Simulation summary

(112̄0) In₂Al₃P₅ surface (No. 160), 6.0 Å thick by PBEsol -> surface energy σ 0.86 J/m²
(0 0 1) CuPtSb surface (No. 64), 6.4 Å thick by HISS (remark: doubtful: it includes the strain energy of another functional's geometry) -> surface energy σ 1.21 J/m²
(101̄0) Y₂Fe₃Si surface (No. 194), 4.4 Å thick by PBEsol -> surface energy σ 1.48 J/m²
Mg2C (Fm-3m), (110) surface, 7.7 Å film by PBEsol+D3(BJ) (remark: doubtful: it includes the strain energy of another functional's geometry) -> surface energy σ 1.86 J/m²
La2Sc3 (R-3m), (11-20) surface, 6.8 Å film by PBEsol -> surface energy σ 1.15 J/m²
Zr2Ga (P63/mmc), (10-10) surface, 8.3 Å film by PBEsol -> surface energy σ 2.07 J/m²
(112̄0) ScInAl₂N₄ surface (No. 156), 5.0 Å thick by PBEsol -> surface energy σ 1.67 J/m²
Zn6S5Se (C2), (100) surface, 5.7 Å film by PBEsol -> surface energy σ 0.56 J/m²